Calculated properties

Crystal	Symmetry	Method	Electron effective mass [m_e]
CrLiTe2	No. 164	r²SCAN+rVV10	1.03
Ag3LiO2	No. 72	r²SCAN	1.12
BrH2Se2Y	No. 11	r²SCAN	0.76
CuNbS5Sn	No. 11	r²SCAN+rVV10	0.66
Cu2FeGaS4	No. 82	r²SCAN+rVV10	2.68
NbS4Tl3	No. 217	r²SCAN+rVV10	1.71
Ga2GeI8	No. 12	r²SCAN	0.57
CaLi2O2	No. 164	r²SCAN	0.87